First-principles data

We ran rev-vdW-DF2 on the band of the wag of NH2 bonded to Hf and Si (mixed with the twist of NH2 bonded to Hf and Si; the highest in wavenumber of 3 such; one mode per cell) at the reacting site before the step N-HfCl3* + N2H4 → N-HfCl2(NHNH2)* + HCl (earlier: HfCl4 binds at N-H and loses Cl as HCl) on β-Si3N4(0001) with 6.0 NH2 and 6.0 NH per nm² (1.5 nm² cell) (remark: not checked against measurements) and found that its infrared intensity (per cell, field normal to the surface) is 35 km/mol.

We ran r2SCAN+rVV10 on the band of the bend of OH bonded to Si (mixed with the Si-O stretch of OH bonded to Si; motion of the slab's own bonds; the 3rd highest in wavenumber of 3 such; 2 modes per cell) at the reacting site before the step Zr-O-H* + HfCl4 → Zr-O-HfCl3* + HCl (earlier: ZrCl4 binds at O-H and loses Cl as HCl, then H2O replaces the grafted group's Cl with OH, releasing HCl (three times)) on low-cristobalite SiO$_{2}$(101) (single-silanol coverage: 4.9 nm⁻²) (1.6 nm² cell) (remark: not checked against measurements) and found that its infrared intensity (per cell, field normal to the surface) is 66 km/mol.

We ran PBEsol on the band of the Si-H stretch of SiH2 bonded to N and O (the lower in wavenumber of 2 such; one mode per cell) at the reacting site before the step O-SiH2(NEt2)* + H2O → O-SiH2(OH)* + HNEt2 (earlier: SiH2(NEt2)2 binds at O-H and loses NEt2 as HNEt2) on amorphous InGaZnO4 with 6.9 OH per nm² (1.2 nm² cell) (remark: not checked against measurements; one small patch, and a learned potential made the glass) and found that its infrared intensity (per cell, field normal to the surface) is 39 km/mol.

We ran r2SCAN+rVV10 on the band of the bend of NH bonded to Mo and Si (the lower in wavenumber of 2 such; one mode per cell) at the reacting site after the step N-H* + MoO2Cl2 → N-MoO2Cl* + HCl on Si(100)-(2×1), with one NH2 and one H on each dimer, and every NH2 on the same side of the row (1.2 nm² cell) (remark: not checked against measurements; the product may have lower forms) and found that its infrared intensity (per cell, field normal to the surface) is 2.7 km/mol.

When the band of the bend of OH bonded to Al (the higher in wavenumber of 2 such; one mode per cell) at the reacting site after the step O-H* + HfCl4 → O-HfCl3* + HCl on hydroxylated alpha-Al$_{2}$O$_{3}$ (1$\bar{1}$02) carrying 4.1 × 10¹⁴ terminal and 4.1 × 10¹⁴ bridging OH per cm² (1.2 nm² cell) is calculated with r2SCAN+rVV10 (remark: not checked against measurements; the product may have lower forms; less sure, as it couples to atoms that were held), the infrared intensity (per cell, field normal to the surface) is 7.8 km/mol.

We ran r2SCAN+rVV10 on the band of the antisymmetric C-H stretch of CH3 bonded to N (2 modes per cell) at the reacting site after the step SiMe3* → SiMe2* + Me* (earlier: SiMe3(NMe2) dissociates at its bond to NMe2) on bare (0001)-oriented Ru (1.0 nm² cell) (remark: not checked against measurements; the product may have lower forms) and found that its infrared intensity (per cell, field normal to the surface) is 4.9 km/mol.

When the band of the bend of CH bonded to two C and Ru (mixed with the C-C stretch of CH bonded to two C and Ru; the 3rd highest in wavenumber of 6 such; 2 modes per cell) at the reacting site after the step RuCp2 → Ru(C5H5)* + C5H5* on bare Mo(110) (1.1 nm² cell) is calculated with r2SCAN+rVV10 (remark: not checked against measurements; the product may have lower forms), the infrared intensity (per cell, field normal to the surface) is 0.2 km/mol.